| Crystal | Symmetry | System | Theory | Result |
|---|---|---|---|---|
| MgCoIrGa | #216 | - | r²SCAN+SOC | m_orb(Co) for M ∥ [1 −1 1] 0.027 μB; m_orb(Ir) for M ∥ [1 −1 1] 0.016 μB; m_orb(Co) for M ∥ [110] 0.023 μB; m_orb(Ir) for M ∥ [110] -0.002 μB |
| Li3VO4·6H2O | R3 | at 300 K | r²SCAN | anharmonic phonon line width in % of frequency (heat-capacity-weighted average) 3.0 |